Computed values

four-coordinate vacancy in HfO2 at a relative chemical potential Δμ(O) of −2.6 eV by VASP (HSE06 single points, Freysoldt) (remark: Fermi level 2 eV below the conduction edge) => formation energy 3.95 eV